Simulation summary

| Crystal | Space group | Case | Method | Remark | Result |
|---|---|---|---|---|---|
| Al6 B1 Ga1 N8 | P-4m2, #115 | biaxial ε_∥ = +2%, (001) plane | PBEsol | - | lowest optical phonon frequency at Γ (imaginary shown as negative) 201.7 cm^-1; orientation-averaged phonon thermal conductivity at 300 K 53.76 W/m-K; in-plane (⊥ c) lattice thermal conductivity at 300 K 55.35 W/m-K; c-axis lattice thermal conductivity at 300 K 50.57 W/m-K; direction-averaged lattice contribution to the thermal conductivity at 300 K with every element isotopically pure 54.96 W/m-K |
| Si7 Zr1 | Fm-3m, #225 | - | PBEsol | doubtful | density of states N(E) averaged over approximately E_F ± 0.2 eV 0.388 states/eV per atom |